| compound | symmetry | case | theory | result |
|---|---|---|---|---|
| CsTaN2 | I-42d | - | DFT-HSE06 | mean atomic volume 21.3 Å^3/atom |
| LiMoO2 | R-3m | neutral missing Mo atom (V_{Mo}) | r2SCAN+U with the RPA's correction | RPA-corrected molybdenum vacancy formation energy -0.17 eV |
| La2Cu2Ge2NH | P-4m2 | - | DFT-r2SCAN | formation energy with respect to competing phases 98 meV/atom |
| Ba6La3Cu6Ta3O25 | Cmmm | neutral missing O atom (V_{O}) | r2SCAN+U | vacancy-induced change in total magnetic moment 0.00 μ_B |
| Ni2AlSi | P4/mmm | - | DFT-r2SCAN | mean atomic volume 11.3 Å^3/atom |
| Er4Mg3Si2 | P2/m | - | DFT-r2SCAN | ρ 6.12 g/cm^3; formation energy with respect to competing phases 131 meV/atom; DOS at E_F 0.56 per eV per atom |
| Hf2TiTa2OsAu2 | Pmma | - | DFT-PBEsol | ρ 16.17 g/cm^3; formation energy with respect to competing phases 123 meV/atom; DOS at E_F 0.82 per eV per atom |
| CaTh4(AsO4)6 | I-4m2 | - | DFT-HSE06 | calculated band gap 5.33 eV |
| Be8Hf9Te8 | P-3m1 | - | DFT-HSE06 | calculated band gap 0.00 eV |
| GaO | Pbca | - | DFT-HSE06 | magnetization M 0.00 Bohr magnetons per atom |
| Hf2ZrGe2C2 | P-3m1 | - | DFT-r2SCAN | shear modulus μ 92 GPa; Young's modulus E 232 GPa |
| ordered Ge0.5Si0.5 | P-3m1 | (0001)-oriented surface | DFT-r2SCAN | surface formation energy 1.31 J/m2 |
| CsKAgNbS4 | C2/c | - | DFT-HSE06 | calculated band gap 3.14 eV |
| Sr3Te2S | P-3m1 | - | r2SCAN+rVV10 | shear modulus μ 26 GPa; Young's modulus E 65 GPa |
| Li16Zn8Ge8O31(O2) | P1 | - | DFT-r2SCAN | magnetization M 0.00 Bohr magnetons per atom |
| Hf5Pt2Cu3In3Sn2 | Cm | - | DFT-r2SCAN | shear modulus μ 70 GPa; Young's modulus E 178 GPa |
| La7Cu8GaO16 | C2/m | - | r2SCANh | magnetization M 0.00 Bohr magnetons per atom |
| Ni5Nb3O12 | R3 | - | DFT-r2SCAN | E_f -1.99 eV per atom |
| Pt3Au | R-3m | - | DFT-r2SCAN | E_f 0.03 eV per atom |
| Co3Be2Si | P-3m1 | - | DFT-r2SCAN | magnetization M 0.00 Bohr magnetons per atom |
| ordered Mg0.8Cd0.2Te | P3m1 | interstitial H atom (H_{i}) | r2SCAN+rVV10, against HSE06's band edges | distance of the deepest charge transition level from the closer band edge 1.15 eV; donor level below the CBM 1.15 eV; E_A − E_V 1.34 eV; H⁺ interstitial formation energy at the valence band edge 0.82 eV |
| AgHfTi2S6 | P-31m | - | DFT-r2SCAN | K_0 52 GPa |
| Na4In3GaGe4Se16 | P-4 | - | r2SCAN+rVV10 | E_f -0.70 eV per atom |
| CuTh2Nb3O12 | C2/c | - | DFT-r2SCAN | mean atomic volume 13.1 Å^3/atom |